Simulation summary

1. Al2NP (P3m1), (11-20) surface, 3.5 Å film: PBE+D3(BJ) specific surface energy 0.8 J/m^2
2. scandium sesquioxide (Sc2O3) (C2/m), (100) facet, thickness t = 22.6 Å: PBE (remark: doubtful: it includes the strain energy of another functional's geometry) specific surface energy 1.0 J/m^2
3. Cd6Te5S (P31m): PBEsol (remark: doubtful) static dielectric constant ε_0 12
4. sinoite (disilicon dinitride oxide): LDA (remark: doubtful: it includes the strain energy of another functional's geometry) formation energy from the elements -1.9 eV atom⁻¹ [lab value: formation enthalpy = -925 kJ/mol (sinoite, 298.15 K)]
5. CaLaIn2 intermetallic (I4/mmm): PET-OMat-S (machine-learned potential) formation energy from the elements -0.5 eV atom⁻¹
6. Cd2SbAuTe5 (P3m1, no. 156), neutral tellurium antisite on the gold site, 36-atom supercell: PBE+D3(BJ) mean outward NN displacement Δr around the defect 0.173 angstrom, maximum displacement of a host atom from its unrelaxed position 0.198 angstrom
7. Zn4S3Se (P3m1), (11-20) facet, thickness t = 7.7 Å: r²SCAN specific surface energy 0.4 J/m^2
8. bismuth oxytelluride (Bi2O2Te) (I4/mmm), (101) facet, thickness t = 11.4 Å: PBEsol ⟨d_NN⟩ 2.401 angstrom, film thickness t from the outermost nuclear positions 9.694 angstrom, minimum interatomic distance 2.163 angstrom
9. WPt3 intermetallic (I4/mmm), (100) facet, thickness t = 7.8 Å: PBE near-Fermi-level density of states (DOS, window half-width ≈ 0.2 eV) 0.642 states/eV per atom
10. yttrium aluminum nitride YAl7N8 (Cmmm), C_N defect (site 2 of 3), 12.5% C doping: PBEsol a-axis length 5.916 angstrom, b-axis lattice constant 8.404 angstrom, cell parameter along the c axis 5.985 angstrom, ⟨d_NN⟩ (dopant site, 6-fold coordination) 2.138 angstrom, volume change per atom 1.853 %
11. InGaAl2SbAs3 (Pm), Si substituting for Sb, 1 in 4: PBEsol substitution energy 0.5 eV
12. B2 AlSc, (110) facet, thickness t = 16.6 Å: RPBE near-Fermi-level density of states (DOS, window half-width ≈ 0.2 eV) 0.549 states/eV per atom